DFT results

HSE06-D3(BJ)//r2SCAN+rVV10 run on HfO₂(-111) (monoclinic, fluorinated surface, 18.3 F/nm²), reaction Hf(NMe2)3* + F* + Ga(NMe2)3(g) → Hf(NMe2)4* + GaF(NMe2)2(g) at a top Hf atom (originally bonded to 6 F; already out on the surface, 6.3 Å from its lattice site), reconstructed surface, 1.31 nm² cell (remark: not checked against measurements; includes a rearrangement of the surface; the surface has many rebuilt forms, and lower ones may exist; the surface is metastable, as it has a lower form) finished: reaction energy of the ligand's uptake = 0.16 eV
HSE06-D3(BJ)//r2SCAN+rVV10 run on YF₃(010) slab with one more YF₃ unit, reaction YCl2* + F* + SiCl4(g) → YCl3* + SiFCl3(g) at the added Y atom (originally bonded to 6 F), 1.66 nm² supercell (remark: not checked against measurements; a state may be metastable) finished: reaction energy of the ligand's uptake = -0.29 eV
r2SCAN+rVV10 run on GaF₃(01-12) (6-fold coordinated site), reaction Ga* + F* + HNMe2(g) → Ga(NMe2)* + HF(g) at a top Ga atom (originally bonded to 6 F), 2.01 nm² supercell (remark: not checked against measurements; a state may be metastable) finished: reaction energy of the ligand's uptake = 0.20 eV
RPBE//r2SCAN+rVV10 run on ZnF₂(110) slab, reaction Zn(dmae)* + F* + Hdmae(g) → Zn(dmae)2* + HF(g) (dmae = 2-dimethylaminoethoxide) at a top Zn atom (originally bonded to 5 F), 1.65 nm² supercell (remark: not checked against measurements; a state may be metastable) finished: reaction energy of the ligand's uptake = 0.87 eV
rev-vdW-DF2//r2SCAN+rVV10 run on (111)-oriented bixbyite Y₂O₃ with a clean surface, reaction YCl3* + N2H4(g) → YCl3(N2H4)* at a top Y atom (originally bonded to 5 O), 1.94 nm² supercell (remark: not checked against measurements; a state may be metastable) finished: reaction energy of the ligand's uptake = -0.53 eV
ωB97M-V//r2SCAN+rVV10 run on amorphous-state HfOF₂, reaction Hf(C2H5)* + F* + C2H6(g) → Hf(C2H5)2* + HF(g) at a top Hf atom (originally bonded to 6 F), 1.39 nm² supercell (remark: not checked against measurements; a state may be metastable; one site of one small amorphous model) finished: reaction energy of the ligand's uptake = 2.15 eV
RPBE//r2SCAN+rVV10 run on α-AlF3(01-12) at its sixfold site, reaction Al* + F* + Hacac(g) → Al(acac)* + HF(g) at a top Al atom (originally bonded to 6 F), 1.92 nm² cell (remark: not checked against measurements) finished: reaction energy of the ligand's uptake = -0.24 eV
HSE06-D3(BJ)//r2SCAN+rVV10 run on CoF₂(110) slab, reaction Co(acac)* + F* + Sn(acac)2(g) → Co(acac)2* + SnF(acac)(g) at a top Co atom (originally bonded to 5 F), 1.25 nm² supercell (remark: not checked against measurements; crowded by its periodic images) finished: reaction energy of the ligand's uptake = 0.35 eV
HSE06-D3(BJ)//r2SCAN+rVV10 run on NiCl₂(10-14) slab with one more NiCl₂ unit, reaction Ni* + Cl* + CH3OH(g) → Ni(OCH3)* + HCl(g) at the added Ni atom (originally bonded to 4 Cl), 1.44 nm² supercell (remark: not checked against measurements) finished: reaction energy of the ligand's uptake = 0.40 eV
r2SCAN+rVV10 run on bare anatase TiO₂(101), reaction Ti(acnac)2* + Hacnac(g) → Ti(acnac)3* + H* (on O) (acnac = 4-iminopent-2-en-2-olate) at a top Ti atom (originally bonded to 5 O), 1.55 nm² supercell (remark: not checked against measurements; a state may be metastable; crowded by its periodic images) finished: reaction energy of the ligand's uptake = -0.93 eV
RPBE//r2SCAN+rVV10 run on CdF2(111), reaction CdI* + F* + SiI4(g) → CdI2* + SiFI3(g) at a top Cd atom (originally bonded to 7 F), 1.50 nm² cell (remark: not checked against measurements; a state may be metastable) finished: reaction energy of the ligand's uptake = -1.18 eV
rev-vdW-DF2//r2SCAN+rVV10 run on fluorinated rutile SnO₂ (110) facet with 9.3 × 10¹⁴ F atoms/cm², reaction Sn(NH3)* + NH3(g) → Sn(NH3)2* at a top Sn atom (originally bonded to 5 O and 1 F), 1.29 nm² supercell (remark: not checked against measurements; a state may be metastable; sensitive to the slab's thickness) finished: reaction energy of the ligand's uptake = 0.46 eV